Calculations on an In atom (bonded to 5 O; 3.66 Å from the defect) at an O vacancy holding two H (charge 0; as two H on metals; the missing O was bonded to 2 In and 2 Zn; nearest metals Zn at 1.8 Å, Zn at 2.0 Å, In at 2.2 Å, Ga at 3.4 Å and Ga at 3.5 Å) in a-InGaZnO4 cooled at a rate of 270 × 10¹² K/s with HSE06 on r2SCAN geometries (remark: such values missed their lab check, which had only other elements; a learned potential made the glass; includes a lasting rearrangement of the glass) yield a ¹¹⁵In quadrupole coupling C_Q (eQV_zz/h) of 198 MHz.